First-principles data

With r2SCAN, we obtain for a single C atom inserted into amorphous Ta₄N₅ (one supercell, lowest-energy site, neighbors Ta 2.09, Ta 2.16, Ta 2.16, Ta 2.19, Ta 2.19, Ta 2.23 Å) (remark: a most stable site has a host atom moved to another place, and a lower one may have been missed; a learned potential made the glass) a lowest of the three normal-mode frequencies of carbon in a rigid host of 668 cm^-1, a second-highest of the three vibrational frequencies of C in the frozen host of 729 cm^-1 and a highest of the three local vibrational mode (LVM) frequencies of C in the frozen host of 749 cm^-1.